amorphous In-Zn oxide (In:Zn = 1:5), O atom (bonded to 1 In and 3 Zn; 3.74 Å from the defect) at an O vacancy holding one H (charge -1; as H on metal; the missing O was bonded to 1 In and 3 Zn; nearest metals Zn at 1.7 Å, Zn at 1.9 Å, In at 2.1 Å, Zn at 2.6 Å and Zn at 2.9 Å) by r²SCAN (remark: such values missed their lab check; a learned potential made the glass; it may ionize in a larger cell; metals trap two of the electrons, and in HSE06 such forms are almost never as stable as charge +1) → ¹⁷O C_Q 2.09 MHz, asymmetry parameter of the nuclear quadrupole interaction 0.89